{"compound": "cubic CuI", "space_group": "F-43m, cubic", "system": "in shear on (111) along [11-2], other stresses relaxed", "method": "r²SCAN", "length of the most stretched Cu–I bond at 0% shear strain [Å]": 2.604, "length of the most stretched Cu–I bond at 1.4% shear strain [Å]": 2.607, "length of the most stretched Cu–I bond at 3.5% shear strain [Å]": 2.606, "length of the most stretched Cu–I bond at 7% shear strain [Å]": 2.609, "length of the most stretched Cu–I bond at 10.5% shear strain [Å]": 2.613, "length of the most stretched Cu–I bond at 14% shear strain [Å]": 2.618}